First-principles data

When Zn vacancy migration in 6H-ZnS (ion charge: 2, path: the easiest) is calculated with r2SCAN on a learned potential's paths, the activation energy for migration is 1.21 eV.
We ran RPA+ on HSE06's orbitals on N hopping between interstitial positions in zinc-blende GaAs (q=0, unpaired electrons: 1) (remark: The program warned of gap_may_close and lost_moment) and found that its activation energy for 3D migration is 1.23 eV.
When Cu hopping between interstitial positions in chalcopyrite CuInS2 (I-42d, #122) (ion charge: 1, path: the easiest) is calculated with HSE06 on a learned potential's paths, the activation energy for migration is 0.11 eV.
When Ba vacancy migration in tetragonal ordered BaZr0.75Ti0.25O3 (I4mm, #107) (ion charge: 2, path: the easiest) is calculated with r2SCAN on a learned potential's paths, the activation energy for migration is 3.99 eV.
We ran RPA+ on HSE06's orbitals on F hopping between interstitial positions in rutile SnO2 (q=-1) (remark: this method missed its lab check) and found that its Em along [0 0 1] is 0.08 eV.
We ran HSE06 on a learned potential's paths on Zn vacancy migration in tetragonal ordered Cd0.5Zn0.5Te (P-4m2, #115) (ion charge: 2, path: the easiest) and found that its activation energy for migration is 1.34 eV.
We ran CCSD(T) embedded in RPA+ on vacancy-assisted diffusion of substitutional O on F sites in orthorhombic YF3 (q=0) (remark: this method missed its lab check) and found that its activation energy for 3D migration is 0.58 eV.
We ran hybrid DFT (HSE06) on N hopping between interstitial positions in 3C-SiC (q=0, unpaired electrons: 1) (remark: this method missed its lab check) and found that its activation energy for 3D migration is 2.08 eV.